Calculated properties

PBEsol + Landauer transport run on (30-34) twin–matrix interface in TaN (structure type WC) (remark: the same calculation in r2SCAN missed its lab check on pure metals' clean boundaries; a lower structure may exist; sensitive to the cell, as the crystal has few channels) finished: specific resistance = 106 fΩ m², mean electron reflection probability = 80.3 %, Landauer conductance per area = 0.007593 ×10¹⁵ S/m²
ωB97M-V//ωB97X-D3(BJ) run on the gas-phase protolysis WF3I3 + HI → WF2I4 + HF (remark: this method missed its lab check on activation energies) finished: activation enthalpy at 298 K (from separated reactants, singlet path) = 78.8 kJ/mol
HSE06 run on diamond cubic Si, Cd_Si, net spin 2 μB at charge 0 and 1 μB at charge -1 (remark: the spin is unsure; the carrier changes its orbital on the way; from an extrapolated curve; such barriers missed their lab check, and real ones can be far lower) finished: classical capture barrier from the configuration-coordinate curves (hole capture at charge -1) = 0.42 eV
r²SCAN+rVV10//rev-vdW-DF2 run on reaction Ni(CH2CHCH2)(Cp)* → Ni(CH2CHCH2)* + (Cp)* on Ni-terminated δ-Ni2Si(100) (axes b < a < c) precovered with 2.9 N(CH3)2 per nm², 1.05 nm² cell (remark: the same calculation in rev-vdW-DF2 missed its lab check on clean surfaces' barriers; the barrier may be too high, as the path starts above the reactants' lowest state; the layer rearranges into a higher form than its reference, and a lower one may exist) finished: energy of the transition state relative to the gas-phase reactant = -0.58 eV
r²SCAN on r²SCAN+rVV10 geometries run on bare Co(0001), surface Co atom (bonded to 9 Co, and to O of the adsorbate; 0.2 Å above the adsorbate-free surface's top heavy atom) beside intact adsorbed MeSO3H, coverage 1.19 per nm² (remark: at best metastable, as a reacted form is lower) finished: Bader charge of Co (ground state) = 0.18 e, Bader charge of Co (with the core hole, counting its charge) = 0.06 e, local spin moment of Co (ground state) = 1.88 μB, local spin moment of Co (with the core hole) = 0.57 μB
r²SCAN on HSE06 geometries run on HfZrO4 (space group Pc, monoclinic), W_Hf-Mg_Hf complex, polar orthorhombic phase, Hf and Zr in alternate (001) planes, charge +1, spin 1/2, about C1 symmetry, nucleus: O with 1 Mg at 2.10 Å, 1 Hf at 2.28 Å and 1 Zr at 2.28 Å, with the most spin finished: quadrupole coupling eQVzz/h of ¹⁷O = -13.7 MHz, net spin on the atom (in its Voronoi cell) = 0.811 electrons
LAK on r²SCAN+rVV10 geometries run on 2H-stacked MoTe2 (P63/mmc) in which niobium substitutes for 2% of the molybdenum atoms (impurity density 2.6×10²⁰ cm⁻³), bulk layered crystal, periodic array of neutral dopants, at the undoped r2SCAN+rVV10 lattice, no spin-orbit coupling (remark: not checked against measurements) finished: band velocity relative to the undoped band's (corrected for the array's band folding, at the Fermi surface) = 0.96, spectral weight kept by the unfolded band (at the Fermi surface) = 80 %, share of the band on Nb (at the Fermi surface) = 4.0 %, share of the band on the replaced atom before doping (at the Fermi surface) = 1.4 %
HSE06 run on α-Al2O3 (space group R-3c, rhombohedral), Ge_Al-Cl_O complex, charge -1, spin 1/2, about C1 symmetry, nucleus: Ge with 3 O at 2.01 to 2.10 Å and 1 Cl at 2.65 Å, part of the defect and with the most spin (remark: the isotropic part lacks core polarization) finished: isotropic ⁷³Ge hyperfine coupling a = 24.3 MHz, axial ⁷³Ge hyperfine coupling b (A∥ = a + 2b) = -43.2 MHz
ωB97M-V//ωB97X-D3(BJ) run on gaseous WH2Cl3 (remark: a structure keeps a stray imaginary mode) finished: ground-state spin multiplicity = 2
B3LYP-D4/C-PCM run on first transition state in the aqueous oxidation of the Ge-Ge bond of Ge(OH)2F-GeH3 (a cluster model of germanium) by HO2⁻, 3 further explicit waters, etchant at 1 mol/L, multistep oxidation; at this point: Ge-O forms finished: Ge-Ge distance (bond to the leaving group) = 2.439 Å, magnitude of the imaginary frequency = 30 cm-1, Ge-O distance (forming bond) = 2.975 Å, angle between the forming bond and the bond to the leaving group = 78 degrees
r2SCAN run on amorphous oxide with a metal composition of In:Ga:Zn = 3:2:1, In atom (bonded to 6 O at 2.10 to 2.29 Å), defect-free, quenched sample 3 (remark: such values missed their lab check, which had only other elements; a learned potential made the glass) finished: quadrupole coupling C_Q of ¹¹⁵In = -170 MHz, field-gradient asymmetry η = 0.29
harmonic transition-state theory on RPBE//rev-vdW-DF2 run on Mo(N(CH3)2)4(a) → Mo(N(CH3)2)3(a) + N(CH3)2(a) on Mo(321) at an Al precoverage of 5.4 nm⁻², 1.67 nm² cell (remark: may be too fast, as any rise to the separated fragments isn't counted; the reactant is unbound in this method, so this means little) finished: log10 of the forward rate constant in s⁻¹ (200 °C) = 13.0, log10 of the forward rate constant in s⁻¹ (300 °C) = 13.1, log10 of the forward rate constant in s⁻¹ (400 °C) = 13.1
ωB97X-D3(BJ) run on the transition state of the gas-phase oxidative addition RhCl(PF3) + HBr → RhHBrCl(PF3), triplet path finished: Br-H distance (breaking bond) = 1.73 Å, Br-H Mayer bond order (breaking bond) = 0.43, Rh-Br distance (forming bond) = 2.51 Å, Rh-Br Mayer bond order (forming bond) = 0.67, Rh-H distance (forming bond) = 1.67 Å, Rh-H Mayer bond order (forming bond) = 0.47
r²SCAN+rVV10 run on β-Si3N4(0001) (NH2: 6.0 nm⁻², NH: 6.0 nm⁻²), band of the bend of CH bonded to two C and Ru (mixed with the C-C stretch of CH2 bonded to two C; the 7th highest in wavenumber of 7 such; 3 modes per cell) at the reacting site after the step Ru(chd)(CO)3 → Ru(chd)(CO)2* + CO (chd = 1,3-cyclohexadiene), 1.5 nm² cell (remark: such values missed their lab check in r2SCAN+rVV10; the product may have lower forms) finished: harmonic wavenumber (intensity-weighted mean) = 855 cm-1, harmonic wavenumber with D in place of H = 691 cm-1
HSE06 run on Si on C's site near the interface of nitrided SiO2 on the polar faces of 4H-SiC, 3.8 Å into the 4H-SiC from interface 1, the Si face, (0001), of 4H-SiC against nitrided SiO2, at a site bonded to 4 Si (remark: one site in one model; this method missed its lab check) finished: vertical level above valence band of 4H-SiC (charge +1 to 0) = 0.67 eV, relaxation energy after the vertical transition (charge +1 to 0) = 0.38 eV, vertical level above valence band of 4H-SiC (charge 0 to +1) = -0.03 eV, relaxation energy after the vertical transition (charge 0 to +1) = 0.32 eV, mass-weighted displacement ΔQ between the charge states (+1/0) = 1.0 amu^½ Å
r²SCAN+rVV10 run on zincblende ZnS(110) surface with one H2S adsorbed per surface Zn atom and 1/3 of the molecules dissociated to SH + H, loss peak (mostly the scissor of SH2 bonded to Zn; the lower in wavenumber of 2 such) in the infrared difference spectrum (after less before, reacting groups only, field normal to the surface, 20 cm-1 line width) of the step S-H* + MoO2Cl2 → S-MoO2Cl* + HCl, 1.2 nm² cell (remark: not checked against measurements; the product may have lower forms) finished: infrared intensity lost (per cell, as that of one line of the same height) = 1.9 km/mol